HISS gives an interstitial H2 in amorphous InGaZnO_x (In:Ga:Zn = 1:1:2) (remark: a learned potential made the glass; not checked against measurements) a standard deviation over void-adjacent sites of the lowest single-step barrier for H2 dissociation into a metal-bound H and a hydroxyl in charge state 0 of 0.07 eV and a σ(min. single-hop E_a) over void-adjacent sites (H2 migration, q = 0) of 0.46 eV.

HISS predicts that an interstitial H2 molecule in a-InZnO with In:Zn = 1:2 (remark: a learned potential made the glass; not checked against measurements) has a standard deviation over void-adjacent sites of the lowest single-step barrier for H2 dissociation into a metal-bound H and a hydroxyl in charge state 0 of 0.08 eV and a σ(min. single-hop E_a) over void-adjacent sites (H2 migration, q = 0) of 0.22 eV.

DD-PBE0 predicts that an interstitial H2 molecule in a-GaZnO with Ga:Zn = 1:5 (remark: a learned potential made the glass; not checked against measurements) has a standard deviation over void-adjacent sites of the lowest single-step barrier for H2 dissociation into a metal-bound H and a hydroxyl in charge state 0 of 0.22 eV and a σ(min. single-hop E_a) over void-adjacent sites (H2 migration, q = 0) of 0.28 eV.

HSE06 (relaxed in HSE06) predicts that an interstitial H2 molecule in amorphous Ga-Zn oxide (Ga:Zn = 1:1) (remark: a learned potential made the glass; not checked against measurements) has a standard deviation over void-adjacent sites of the lowest single-step barrier for H2 dissociation into a metal-bound H and a hydroxyl in charge state 0 of 0.36 eV and a σ(min. single-hop E_a) over void-adjacent sites (H2 migration, q = 0) of 0.43 eV.

HISS gives an interstitial H2 molecule in amorphous In-Ga-Zn oxide (In:Ga:Zn = 2:1:1) (remark: a learned potential made the glass; not checked against measurements) a standard deviation over void-adjacent sites of the lowest single-step barrier for H2 dissociation into a metal-bound H and a hydroxyl in charge state 0 of 0.19 eV and a σ(min. single-hop E_a) over void-adjacent sites (H2 migration, q = 0) of 0.35 eV.

DD-PBE0 predicts that an interstitial H2 molecule in amorphous In-Ga oxide (In:Ga = 1:5) (remark: a learned potential made the glass; not checked against measurements) has a σ(min. single-hop E_a) over void-adjacent sites (H2 migration, q = 0) of 0.37 eV and a standard deviation over void-adjacent sites of the lowest single-step barrier for H2 dissociation into a metal-bound H and a hydroxyl in charge state 0 of 0.23 eV.

HISS predicts that an interstitial H2 in amorphous InGaZnO_x (In:Ga:Zn = 2:1:2) (remark: a learned potential made the glass; not checked against measurements) has a standard deviation over void-adjacent sites of the lowest single-step barrier for H2 dissociation into a metal-bound H and a hydroxyl in charge state 0 of 0.07 eV and a σ(min. single-hop E_a) over void-adjacent sites (H2 migration, q = 0) of 0.31 eV.

r2SCAN gives an interstitial H2 in amorphous InGaZnO_x (In:Ga:Zn = 2:2:1) (remark: a learned potential made the glass; not checked against measurements) a σ(min. single-hop E_a) over void-adjacent sites (H2 migration, q = 0) of 0.27 eV and a standard deviation over void-adjacent sites of the lowest single-step barrier for H2 dissociation into a metal-bound H and a hydroxyl in charge state 0 of 0.30 eV.

DD-PBE0 gives an interstitial H2 molecule in amorphous In-Ga oxide (In:Ga = 3:1) (remark: a learned potential made the glass; not checked against measurements) a standard deviation over void-adjacent sites of the lowest single-step barrier for H2 dissociation into a metal-bound H and a hydroxyl in charge state 0 of 0.14 eV and a σ(min. single-hop E_a) over void-adjacent sites (H2 migration, q = 0) of 0.65 eV.

r2SCAN gives an interstitial H2 molecule in amorphous In-Ga oxide (In:Ga = 1:2) (remark: a learned potential made the glass; not checked against measurements) a standard deviation over void-adjacent sites of the lowest single-step barrier for H2 dissociation into a metal-bound H and a hydroxyl in charge state 0 of 0.20 eV and a σ(min. single-hop E_a) over void-adjacent sites (H2 migration, q = 0) of 0.55 eV.